DFT results

| compound | space group | case | functional | density of states within about 0.4 eV of the Fermi energy [states/eV per atom] |
|---|---|---|---|---|
| CGe₁₃Si₂ | P3m1 | under biaxial strain of +1% in the (0001) plane | rMS-RPBEl | 0.062 |